First-principles data

Task: estimate the HISS result for a (110) slab of Cd2OSe (I-42d, tetragonal) (5.9 Å thick layer).
Answer: ionization potential 6.49 eV

Q: What does r²SCAN give for a neutral missing tantalum atom in Ta2NbN3 (tantalum niobium nitride) (P63/mmc, hexagonal) (calculated in a cell of 48 atoms)?
A: The mean radial displacement of the defect's first coordination shell (positive outward) is 0.029 angstrom and the maximum change in position of a host atom is 0.187 angstrom.